Q: What does HSE06 give for RbMn₅S₈ (P1, triclinic)?
A: The calculated smallest direct band-gap energy E_g,dir is 1.06 eV.

Q: What does r²SCAN give for Ni₄Zn₃Sn (I4/mmm, tetragonal)?
A: The calculated band-gap energy (incl. SOC) is 0.00 eV.

Q: What does r2SCAN+U shifted to the HSE06 gap give for MgFeF₅ (C2/c, monoclinic)?
A: The n at 589 nm along the indicatrix axis 3° from the crystallographic c axis is 1.47, the RI at 589 nm (almost normal to the bc plane) is 1.51 and the n(589 nm, E nearly ⊥ ac) is 1.51.

Q: What does r²SCAN give for Pd9ZnAl2 (P4/mmm)?
A: The calculated electronic band gap is 0.0 eV.

Task: estimate the r2SCAN+rVV10 shifted to the HSE06 gap result for TlLaP2Se6 (P21/c).
Answer: calculated onset energy in excess of the band gap E_g 0.15 eV, energy at which direct absorption first reaches 10 per micrometre 3.09 eV, direct-transition absorption coefficient α(589 nm) 0.00 per μm and ideal solar cell efficiency for a 0.5 μm thick absorber with direct absorption only 7.9 %

Q: What does r²SCAN give for Ti₅NbSn₂ (I4/mmm, tetragonal)?
A: The nearest-neighbour Ti–Nb distance is 2.83 Å, the smallest titanium–titanium separation d_min is 2.83 Å and the nearest-neighbour Ti–Sn distance is 2.92 Å.

Task: estimate the r²SCAN result for BaCaPtSi₃ (Fmmm, orthorhombic).
Answer: density of states at the Fermi energy 0.44 per eV per atom

Q: What does r²SCAN give for CoIrZnGe (F-43m)?
A: The ε_2^inter(3 eV) is 9.7 and the ε_2^inter(5 eV) is 8.1.

Task: estimate the r²SCAN result for Rb2Mg5P4 (Cmcm).
Answer: Rb 4p electron count per atom (filled states) 6.0, rubidium 4p band centre (filled states only, valence band top at zero) -11.31 eV, P 3p electron count per atom (filled states) 5.0 and phosphorus 3p band centre (filled states only, valence band top at zero) -1.49 eV

Q: What does r2SCAN+rVV10 give for BaTeSe (Imm2)?
A: The hyperbolic bandwidth is 1.62 eV and the interband ε_2 averaged over 800–2500 nm is 1.1.

Q: What does r²SCAN give for 9R-BaIrO₃ (R-3m, rhombohedral)?
A: The bulk modulus B_0 is 120 GPa.

Task: estimate the r²SCAN result for CaSi (P212121).
Answer: average Bader volume of Ca 15.1 Å³ and average Bader volume of Si 32.2 Å³